Simulation summary

- bilayer of α-In2Se3-type In2S3 (fourfold side down) on α-In2Se3-type In2S3 (fourfold side up) midway between AcBbA BcCaB and AcBbA CaAbC stacking, at 8 GPa vertical pressure, sites listed from the bottom up, capitals for anions: rev-vdW-DF2 (remark: not checked against measurements; a layer's own planes slip at some shifts, so it may keep its form only by symmetry) energy (enthalpy) relative to AcBbA BcCaB stacking 92.81 meV per unit cell, interlayer gap Δz between the interfacial atomic planes 2.419 angstrom